DFT results

zincblende GaP [F-43m, no. 216], S–O defect pair (S_P–O_P), charge +1, spin 1/2, about Cs symmetry, nucleus: Ga with 2 P at 2.37 Å and 1 S at 2.46 Å, with the most spin | DD-PBE0 on HSE06 geometries (remark: this charge is never the stable one) | integrated spin magnetization in the atom's Voronoi volume 0.392 electrons
w-ZnO with 4.17% Se on the anion sublattice, stress-free, Zn48O46Se2 cell, uniform polarization reversal through the layered hexagonal structure | HSE06 on r²SCAN+rVV10 geometries (remark: not checked against measurements) | ferroelectric switching energy barrier 165.9 meV per formula unit
dissociation of adsorbed SiH3N(CH3)2 into SiH2N(CH3)2* and H* on Si-terminated NiSi2(111) bearing 5.2 CH2CHCH2 per nm², 1.15 nm² cell | rev-vdW-DF2 (remark: this method missed its lab check on clean surfaces' barriers; the layer has a lower arrangement that the search missed; the surface itself rearranges; the search may have missed a lower arrangement of the layer; the barrier may be too low, as DFT didn't follow the whole path) | apparent activation barrier, referenced to the gas-phase reactant 1.49 eV
H* on Si-terminated NbSi2(10-12) pre-covered with 11.7 Si nm⁻², 1.53 nm² cell | RPBE//rev-vdW-DF2 (remark: the same calculation in rev-vdW-DF2 missed its lab check on clean surfaces; the layer has a lower arrangement that the search missed) | formation energy relative to H2(g) -0.43 eV | coverage-induced change in adsorption energy from the clean surface (positive if weaker) -0.12 eV